First-principles data

p(2×2)-O/Ir(111) (0.25 ML, fcc hollow), surface Ir atom (bonded to O and 9 Ir, and to O of the adsorbate; 1.2 Å below the adsorbate-free surface's top heavy atom; one of 4 alike) beside reacted O3 (split into O2 (on Ir) and O (on Ir)), coverage 0.98 per nm² by r²SCAN ΔSCF on r²SCAN+rVV10 geometries (remark: other products may be lower) => Ir 4f7/2 core-electron binding energy (CEBE) from EF on a scale anchored to one measured line 61.00 eV, Ir 4f7/2 relative binding energy (substrate line set to zero) 0.20 eV, initial-state term of ΔEB(Ir 4f7/2) relative to the substrate line 0.15 eV, Ir 4f7/2 final-state shift vs. the substrate line 0.05 eV